| Formula | Space group | Case | experiment | Functional | Remark | Result |
|---|---|---|---|---|---|---|
| Ba3MgTa2O9 | P-3m1 | - | - | BEEF-vdW | - | calculated E$_g$ (direct) 3.63 eV |
| auricupride (Cu$_3$Au) | - | - | a = 3.75 Å (L1_2) | MS2 | - | lattice parameter along the a axis 3.710 angstrom |
| BeAl2O4 | Pnma | - | - | r²SCAN+D3 | - | ε$_{inf}$ 2.98 |
| ZrSeS | P3m1 | - | - | HSEsol | - | lattice parameter along the a axis 3.697 angstrom; lattice parameter c 6.132 angstrom |
| chalcopyrite lithium gallium telluride | - | - | - | DFT (r2SCAN) | - | heat of formation -0.74 eV atom⁻¹ |
| indium vanadate | Cmcm | structure from r2SCAN relaxation | - | r²SCAN with independent particles and HSE06's gap, where absorption reaches 1 per μm | - | calculated E$_g$ (optical) 4.97 eV |
| rocksalt lead telluride | Fm-3m | - | zone-centre TO phonon = 31 cm⁻¹ (NaCl structure) | hybrid DFT (HSE06) | too near zero to be told from an imaginary frequency | TO phonon wavenumber at the Brillouin zone centre 14.1 cm⁻¹ |
| RbBa$_2$P$_5$O$_{15}$ | Pc | structure from r2SCAN relaxation | - | DD-r²SCANH with spin-orbit coupling | - | calculated energy band gap 9.57 eV |